Computed values

Calculations on Cd6SSeTe4 in P3, no. 143 with TPSS yield a mean electron effective mass of 0.08 m_e. Calculations on rubidium fluorosulfite in P21/m, no. 11 (+2% biaxial strain in the (001) plane) with PBEsol+D3 (remark: doubtful) yield a mean electron effective mass of 2.09 m_e. Calculations on GeHfO4 in Cmmm with mBJ yield a mean electron effective mass of 0.41 m_e. With PBEsol, we obtain for Br2HNaZn in Pmmm, no. 47 (at 10 GPa) a mean electron effective mass of 0.64 m_e.